Calculated properties

HSE06-D3(BJ)//r2SCAN+rVV10 with a ωB97M-V cluster correction predicts that the etch step (*NH)2(*O)SiF + H(g) → (*NH)2SiHF + *O• (H• breaking the Si-O back bond, from the Si side; NH in place of two of the site's O neighbours) on α-cristobalite SiO<sub>2</sub>(101) surface with 4.9 single silanols/nm² (1.63 nm² cell) (remark: r2SCAN+rVV10 missed its lab check on barriers; a lower path may exist; semilocal DFT tends to lower or remove radicals' barriers; the saddle may be that of another motion) has a forward barrier from the adsorbed state of 2.23 eV, a relative TS energy (separated reactants = 0) of 2.22 eV, a reverse barrier (from the adsorbed state) of 1.49 eV and an effective barrier (largest energy rise from an earlier to a later state along the pathway) of 2.23 eV.